When a S dopant on an O site (next to 6 Ba) in Ba3NiO5 in I4/mcm, no. 140 (1/20 substitution) is calculated with DFT-HSE06 (remark: doubtful: it includes the strain energy of another functional's geometry), the energy of substitution is 1.62 eV.

When a Tl dopant on an In site (site 2 of 3) in Ag3CuIn4Te8 in P-4, no. 81 (1/8 substitution) is calculated with DFT-HSE06 (remark: doubtful: it includes the strain energy of another functional's geometry), the energy of substitution is 0.82 eV.

When Sn substituting for Ge in Sr2Pt3Al4Ge in P-4m2 (1 in 4) is calculated with DFT-PBEsol, the energy of substitution is 0.21 eV.

We ran PET-OMat-S (machine-learned potential) on a Bi dopant on a S site (site 5 of 7) in ordered TaWS3.5Te0.5 in P3m1, no. 156 (1/21 substitution) (remark: doubtful: it includes the strain energy of another functional's geometry) and found that its energy of substitution is 2.36 eV.

We ran DFT-HSE06 on an Ag dopant on a Cu site (site 2 of 2) in Cu3VS2Te2 in Cmm2, no. 35 (1/12 substitution) (remark: doubtful: it includes the strain energy of another functional's geometry) and found that its energy of substitution is 0.44 eV.

We ran SevenNet-l3i5 (machine-learned potential) on a Cl dopant on a Se site in ordered Hg0.5Zn0.5Se in P-4m2, no. 115 (1/16 substitution) and found that its energy of substitution is -0.47 eV.

When a Sc dopant on a Zr site in Hf2ZrS4Se2 in P1, no. 1 (1/4 substitution) is calculated with r2SCAN+D3(BJ)-ATM, the energy of substitution is 0.38 eV.

When a Cl dopant on an O site (site 1 of 2) in Na5NpO6 in C2/m, no. 12 (1/18 substitution) is calculated with SevenNet-0 (machine-learned potential), the energy of substitution is 0.30 eV.

We ran AM05 on Rb substituting for Cs in Cs2ZrBr5I in I4mm (1 in 8) (remark: doubtful: it includes the strain energy of another functional's geometry) and found that its energy of substitution is 0.36 eV.

When a Ru dopant on a Fe site in Fe2B in I4/mcm, no. 140 (1/16 substitution) is calculated with r2SCAN-L (remark: doubtful: it includes the strain energy of another functional's geometry), the energy of substitution is 0.48 eV.

We ran DFT-HSE06 on a P dopant on a Te site (7-fold site) in Sc7Si2Te2 in Imm2, no. 44 (1/6 substitution) and found that its energy of substitution is -0.34 eV.

When Ti substituting for Ca in CaF2 in Fm-3m (1 in 16) is calculated with DFT-r2SCAN, the energy of substitution is 3.23 eV.

We ran SOGGA on a Ge dopant on an In site (next to 2 P and 2 Te) in AgIn3P2Te2 in P-4m2, no. 115 (1/12 substitution) (remark: doubtful: it includes the strain energy of another functional's geometry) and found that its energy of substitution is 1.02 eV.

When Mn substituting for Rh in Ru2RhAl3 in P4/mmm (1 in 4) is calculated with DFT-r2SCAN, the energy of substitution is 1.43 eV.

When Te substituting for Cl (site 1 of 3) in Ru2Cl5Br in Amm2 (1 in 20) is calculated with rVV10, the energy of substitution is 1.05 eV.

We ran DFT-PBEsol on an Ag dopant on a Li site (next to 4 Li and 4 Ni) in Li2NiIn in F-43m, no. 216 (1/16 substitution) and found that its energy of substitution is 0.01 eV.